First-principles data

We ran DFT (r2SCAN) on CuYGeSe₃ in Cmcm and found that its ΔEf is -0.92 eV atom⁻¹.